Calculated properties

## C$_{14}$H$_{12}$N$_2$O$_6$Zn (C2/c)
r2SCAN + SOC results
valence-band spin splitting Δ$_v$: 0.00 meV
α (VB spin splitting): 0.00 eV Å
SOC-induced conduction-band spin splitting: 0.00 meV
conduction-band spin-splitting constant α: 0.00 eV Å